First-principles data

With r²SCAN+rVV10, we obtain for the reaction SnCl4(g) + H* → SnCl3* + HCl(g) (exchange with a surface group; the two bonds swap partners) at a surface Si atom at a step's edge on H-covered Si(001)-2×1 with unrebonded SB steps (4.73 nm² cell) a Sn-Si distance at the transition state (a bond that the reaction forms) of 2.73 Å, a Cl-H distance at the transition state (a bond that the reaction forms) of 1.75 Å, a Sn-Cl distance at the transition state (a bond that the reaction breaks) of 2.62 Å, a Si-H distance at the transition state (a bond that the reaction breaks) of 1.73 Å and a lower bound on the transition state's imaginary frequency of 829 cm-1.